| Crystal | Space group | Functional | Remark | Formation energy [eV per atom] |
|---|---|---|---|---|
| PdCu5Sn2 | Pmm2 | SevenNet-l3i5 (machine-learned potential) | - | -0.11 |
| Zr3IrCo2 | P-3m1 | GAM | doubtful: it includes the strain energy of another functional's geometry | -0.32 |
| CuAuAgSn2 | P3m1 | PET-OMat-S (machine-learned potential) | - | 0.05 |
| Ti7Bi | I4/mmm | GGA-PBEsol | - | -0.06 |
| BaCdSn2O6 | R32 | r²SCAN | - | -2.01 |
| Ru6Zn5P | Immm | PET-OMat-S (machine-learned potential) | - | -0.03 |
| MnTaNb | P3m1 | HSE | doubtful: it includes the strain energy of another functional's geometry | 0.66 |
| FePt3Mg2 | P4/mmm | r²SCAN | - | -0.65 |